First-principles data

Calculations on Pb4La2O7 in P-1 with r²SCAN with independent particles and HSE06's gap yield a Abbe number of 15.1, a spread of the onset of absorption between polarisations of 0.14 eV, an electronic permittivity by independent particles of 4.56, a limiting solar efficiency of a film 500 nm thick of 1.2 % and an absorption coefficient at 589 nm of 0.00 per μm.
With r²SCAN with independent particles and G0W0's gap, we obtain for Cd4BeS5 in I-4, tetragonal a Abbe number of 14.8, a spread of the onset of absorption between polarisations of 0.02 eV, an electronic permittivity by independent particles of 5.09 and an absorption coefficient at 589 nm of 0.00 per μm.